{"formula": "Ni(CH2CHCH2)* → Ni(CH2CHCH)* + H* on the Al-terminated Ni2Al3(10-11) surface", "xc": "harmonic transition-state theory on rev-vdW-DF2", "remark": "this method missed its lab check on barriers", "log10(k_f/s⁻¹) at 200 °C": 3.4, "log10(k_f/s⁻¹) at 300 °C": 5.0, "log10(k_f/s⁻¹) at 400 °C": 6.1, "300 °C reverse rate constant per site at unit coverages, log10(k/s⁻¹)": 4.7}
{"formula": "CHCCHCH2CHC* → CCHCH2CHC* + CH* on Pt(111)", "xc": "harmonic transition-state theory on r2SCAN+rVV10//rev-vdW-DF2", "remark": "the same calculation in rev-vdW-DF2 missed its lab check on barriers; the saddle has no imaginary mode on a rigid slab", "log10(k_f/s⁻¹) at 200 °C": 4.6, "log10(k_f/s⁻¹) at 300 °C": 6.1, "log10(k_f/s⁻¹) at 400 °C": 7.1, "300 °C reverse rate constant per site at unit coverages, log10(k/s⁻¹)": -3.0}
{"formula": "SiH3Cl* scission to SiH3* + Cl* on Si-terminated PtSi (011) (axis convention b < a < c) precovered by 5.1 F nm⁻²", "case": "1.58 nm² surface supercell", "xc": "harmonic transition-state theory on rev-vdW-DF2", "remark": "this method missed its lab check on clean surfaces' barriers", "log10(k_f/s⁻¹) at 200 °C": -3.5, "log10(k_f/s⁻¹) at 300 °C": -0.9, "log10(k_f/s⁻¹) at 400 °C": 0.9, "log10(reaction probability per collision from the gas) at 300 °C, site blocking by the layer ignored": -13.6}
{"formula": "decomposition of surface-bound CH3CH2I to surface-bound CH2CH2I and H on Mo(110) with 10.7 coadsorbed CO per nm²", "case": "1.12 nm² surface supercell", "xc": "harmonic transition-state theory on r2SCAN+rVV10//rev-vdW-DF2", "remark": "the same calculation in rev-vdW-DF2 missed its lab check on clean surfaces' barriers; the barrier may be too high, as the path starts above the reactants' lowest state; further bonds break past the saddle", "log10(k_f/s⁻¹) at 200 °C": 0.5, "log10(k_f/s⁻¹) at 300 °C": 2.6, "log10(k_f/s⁻¹) at 400 °C": 4.0, "300 °C reverse rate constant per site at unit coverages, log10(k/s⁻¹)": 8.7, "log10(reaction probability per collision from the gas) at 300 °C, site blocking by the layer ignored": -9.2}